{"formula": "tetragonal Nb5S2(110)", "sg": "I4/mmm, no. 139", "case": "4.7 Å thick layer", "xc": "r²SCAN+rVV10", "surface energy [J/m2]": 1.84}